{"compound": "PbSb2O6-type CaSb2O6", "space_group": "P-31m", "method": "HSE06+D4", "calculated maximum gap around the Fermi energy [eV]": 4.782, "calculated HOMO-LUMO energy gap ΔE_HL [eV]": 4.782, "experimental value": "band gap = 3.6 eV (layered structure)"}
{"compound": "ordered Sc0.875In0.125N", "space_group": "C2/m, monoclinic", "system": "C substitutional on N (site 1 of 3), 6.25% C substitution", "method": "GGA-PBE", "calculated maximum gap around the Fermi energy [eV]": 0.264, "calculated HOMO-LUMO energy gap ΔE_HL [eV]": 0.000}
{"compound": "CoGe2NiSi2", "space_group": "R3m, rhombohedral", "system": "(11-20) surface plane, film thickness 7.8 Å", "method": "GGA-PBE", "remark": "doubtful: it includes the strain energy of another functional's geometry", "E_surf [J/m2]": 1.1}
{"compound": "Hf2Sn2S5O3", "space_group": "Cm", "method": "GGA-PBE", "atomic volume [Å3/atom]": 20}
{"compound": "ordered In0.5Al0.5Bi", "space_group": "P-4m2, tetragonal", "system": "Si substitutional on Al, 1/8 substitution", "method": "GGA-PBEsol", "substitution energy E_sub [eV]": 0.7}
{"compound": "chalcopyrite copper indium selenide", "space_group": "I-42d, tetragonal", "system": "neutral vacancy on the In sublattice, 32-atom cell, μ_i = μ_i(pure element)", "method": "r²SCAN", "remark": "doubtful: it includes the strain energy of another functional's geometry", "formation energy [eV]": 2.5}
{"compound": "Al2Ga2GeO8", "space_group": "C2/m, monoclinic", "system": "neutral Ge self-interstitial, 26-atom cell, μ_i = μ_i(pure element)", "method": "AM05", "remark": "doubtful: it includes the strain energy of another functional's geometry", "formation energy [eV]": 4.9}
{"compound": "Al2As3Ga4P3", "space_group": "P1, triclinic", "method": "PBEsol0", "calculated electronic band gap [eV]": 2.7}
{"compound": "Cs2Rb", "space_group": "Fmmm, orthorhombic", "system": "(010) surface plane, film thickness 7.5 Å", "method": "GGA-PBEsol", "calculated electronic band gap [eV]": 0.0}
{"compound": "FeSbO4 (ferric antimonate)", "space_group": "F222, orthorhombic", "system": "neutral Fe self-interstitial, cell size N_atoms = 36", "method": "r²SCAN", "maximum atomic displacement in the host lattice [Å]": 0.715}
{"compound": "Ge2Pd6Si", "space_group": "P-6, hexagonal", "method": "PET-OMAD-S (machine-learned potential)", "polycrystalline transverse sound velocity [km s⁻¹]": 2.092, "θ_D from elastic constants [K]": 288.3}
{"compound": "Au2O4Sr", "space_group": "I41/a, tetragonal", "system": "neutral vacancy on the Sr sublattice, 28-atom cell, μ_i = μ_i(pure element)", "method": "MACE-MPA-0 (machine-learned potential)", "formation energy [eV]": 8.5}
{"compound": "ordered Sn0.5Ge0.5Se0.5Te0.5", "space_group": "P4mm, tetragonal", "system": "(110) surface plane, film thickness 8.9 Å", "method": "GGA-PBEsol", "E_vac − E_CBM [eV]": 4.0}
{"compound": "Ge2IrNi3Si2", "space_group": "I4mm, tetragonal", "system": "neutral antisite Ni on the Ir sublattice, 32-atom cell, μ_i = μ_i(pure element)", "method": "PET-OMat-S (machine-learned potential)", "formation energy [eV]": 0.2}
{"compound": "1T-platinum(IV) selenide", "space_group": "P-3m1, trigonal", "system": "+1.5% biaxial strain in the (0001) plane", "method": "GGA-PBE", "remark": "doubtful: the average over energy may be far from the value at the Fermi level itself, and can even change the other way", "near-Fermi-level density of states (DOS, window half-width ≈ 0.4 eV) [states/eV per atom]": 0.256}
{"compound": "Co3Hf6NiSi6", "space_group": "Cm, monoclinic", "method": "optB88-vdW", "near-Fermi-level density of states (DOS, window half-width ≈ 0.4 eV) [states/eV per atom]": 0.675}
{"compound": "WSiC2", "space_group": "P3m1", "system": "neutral Si-on-C antisite (next to 4 Si), 32-atom cell", "method": "PW91", "near-Fermi-level density of states (DOS, window half-width ≈ 0.4 eV) [states/eV per atom]": 0.315}
{"compound": "GeSiO4", "space_group": "I41md", "system": "(110) surface, 4.3 Å film", "method": "GGA-PBE", "ionization energy [eV]": 8.7}
{"compound": "HgAl2S4", "space_group": "I41/amd", "system": "Tl substituting for Hg, 1 in 4", "method": "HSE", "remark": "doubtful", "calculated maximum gap around the Fermi energy [eV]": 0.901, "net magnetic moment of the simulation cell (spin only) [Bohr magnetons]": 0.494, "max. atomic spin moment m_s [Bohr magnetons]": 0.133}
{"compound": "ordered CrICl0.5Br1.5", "system": "two-dimensional (2D) nanosheet", "method": "HSE", "net magnetic moment μ [Bohr magnetons per atom]": 0.8}
{"compound": "ilmenite sodium metaantimonate", "system": "(11-20) surface plane, film thickness 8.0 Å", "method": "HSE", "calculated direct band gap [eV]": 3.633, "experimental value": "bulk NaSbO3 (ilmenite, R-3): band gap = 3.6 eV"}
{"compound": "ordered Ge1.5Si5.5C", "space_group": "Cm, monoclinic", "method": "optB88-vdW", "remark": "doubtful: it includes the strain energy of another functional's geometry", "E_form [eV atom⁻¹]": 0.2}
{"compound": "CdCu2Se4Si", "space_group": "I-4, tetragonal", "system": "neutral vacancy on the Cu sublattice (site 2 of 2), 32-atom cell, μ_i = μ_i(pure element)", "method": "GGA-PBEsol", "formation energy [eV]": 0.3}
{"compound": "Pd6NiPtGe4Si4", "space_group": "Cm", "method": "MACE-MPA-0 (machine-learned potential)", "atomic volume [Å3/atom]": 15}